Computed values

the elementary step SiHF3* + * → SiF3* + H* on Mo(321) was studied in RPBE//rev-vdW-DF2 (remark: the path may rise further; it probably has a faster way to split; only an estimate, as no saddle converged; the reactant is unbound in this method, so this means little), where its activation barrier from the adsorbed reactant equals 0.40 eV.
Within rev-vdW-DF2, the reaction CN* → C* + N* on Ru(0001) precovered with 3.9 CN per nm² (1.02 nm² cell) (remark: this method missed its lab check on clean surfaces' barriers) is found to have an activation barrier from the adsorbed reactant of 1.50 eV, a reverse activation barrier from the separately adsorbed products of 2.03 eV and an energy of the transition state less that on the clean surface, both relative to the gas of 0.65 eV.
Within rev-vdW-DF2, the reaction cyclo[CH(O)CH2CH2CHCHCH]* → cyclo[CH(O)CH2CHCHCHCH]* + H* on Rh(111) (remark: this method missed its lab check) is found to have an activation barrier from the adsorbed reactant of 0.50 eV.